First-principles data

At the r2SCAN level, monoclinic ordered MgSe0.125S0.125Te0.75 (Pm) (under uniaxial strain of -1% in the [010] direction) (remark: without LO-TO splitting) shows a highest zone-center phonon of 314 cm-1.

At the r2SCAN level, Ba2STe (R-3m) (remark: without LO-TO splitting) shows a highest zone-center phonon of 172 cm-1.